K2OsO2Br3Cl (Fmm2) by MS0 (remark: doubtful: the cell and its end members may not have kept one structure) → energy of mixing from K2OsO2Cl4 and K2OsO2Br4 in the I4/mmm structure 2.898 meV/atom